CsBiTe2 (R-3m) by r2SCAN+rVV10 -> bulk modulus B_0 29 GPa